[r2SCAN meta-GGA] RuBO3 in #167: bulk modulus B = 229 GPa
[r2SCAN meta-GGA] Na2BaCuGaSi3 in #31: mean atomic volume = 23.6 A^3/atom
[HSE06 (on a learned potential's structures, which DFT didn't relax again where its forces were small, with any size correction from that potential's own relaxations, and in HSE06's lattice)] MgZn6O7 in #146, ion: Li, by: interstitial, directions: 1: lithium interstitial migration energy along the most favorable pathway (HSE06) = 1.07 eV
[r2SCAN meta-GGA] ordered Hf0.5Zr0.5Ru in #225: bulk modulus B = 202 GPa
[DFT (PBEsol)] Cs2MgS3 in #2: density = 3.36 g/cm3, energy above the lowest-energy combination of other phases = 44 meV per atom
[r2SCAN meta-GGA] Nb2TlC (0001) in #166: molecular H2O adsorption energy (DFT, r2SCAN) = -0.22 eV
[r2SCAN+rVV10] AlTe in #14: mean atomic volume = 33.1 A^3/atom
[r2SCAN meta-GGA] NaAgBeSiS4 (101) in #82: surface energy γ = 0.44 J m⁻²
[r2SCAN meta-GGA] La2CoO4 in I4/mmm: density = 6.55 g/cm3, energy above the lowest-energy combination of other phases = 32 meV per atom, cohesive energy E_c = 6.36 eV per atom
[HSE06 hybrid DFT] ScCrV2O6 in #146: maximum magnetic moment on an individual atom = 2.45 μB, magnetization = 0.00 T, energy change from FM to the most stable non-FM ordering = -9 meV per magnetic atom
[r2SCAN meta-GGA] MnAlB in #63: enthalpy of formation = -0.30 eV per atom
[r2SCAN meta-GGA] Ga2Ge2S5 in #33: density = 3.59 g/cm3, energy above the lowest-energy combination of other phases = 23 meV per atom, cohesive energy E_c = 3.70 eV per atom
[r2SCAN meta-GGA] Hf2ON2 (110) in #73: surface energy γ = 1.80 J m⁻²
[r2SCAN meta-GGA] Gd2Ge2O7 in P41212, (001) surface: surface energy γ = 1.08 J m⁻²
[r2SCAN+rVV10] ScInSe2 in R-3m, (0001) surface: EA (semi-local DFT) = 3.45 eV, ionisation potential from a semi-local functional = 3.55 eV
[r2SCAN meta-GGA] TiNiPd2 in #194: mean atomic volume = 13.7 A^3/atom
[HSE06 hybrid DFT] Ca2Cd2As2Se in #166: calculated band gap = 1.69 eV
[HSE06 hybrid DFT] MnSc2Mo2O12 in #60: calculated band gap = 1.90 eV
[DFT (PBEsol)] HfPd2Zn2 in #139: bulk modulus B = 151 GPa
[r2SCAN meta-GGA] Th3Si4 in #71: calculated band gap = 0.00 eV
[r2SCAN meta-GGA] ordered Mg0.3Zn0.7F2 in #10: enthalpy of formation = -2.96 eV per atom
[r2SCAN meta-GGA] AgVMoTeO8 in C2: shear modulus G = 23 GPa, elastic modulus (E) = 59 GPa
[r2SCAN meta-GGA] AlZrTe in #129: enthalpy of formation = -0.68 eV per atom
[r2SCANh] Mg15Hf16RuN32 in P-4m2: calculated band gap = 1.89 eV
[r2SCAN meta-GGA] CsRbSn2P2 in #11: enthalpy of formation = -0.42 eV per atom
[the study of a defect (r2SCAN, against HSE06's band edges)] Al4SiCN4 in #160, beryllium substituting for aluminum (Be_Al): formation energy of the defect with the Fermi level at mid-gap, under growth conditions that favour it = 1.16 eV
[r2SCAN meta-GGA] Hf2ZrN in #65: calculated band gap = 0.00 eV
[r2SCAN+rVV10] Li3VO4 in #31: enthalpy of formation = -2.58 eV per atom
[r2SCAN+rVV10] Tl2WO6 in #150: enthalpy of formation = -1.48 eV per atom
[DFT-LDA] RhAs in Pnma: enthalpy of formation = -0.51 eV per atom
[HSE06 hybrid DFT] SrMn3InAl7Te16 in #1: enthalpy of formation = -0.66 eV per atom
[HSE06 hybrid DFT] ordered Ge0.05Si0.95C in #6: calculated band gap = 3.06 eV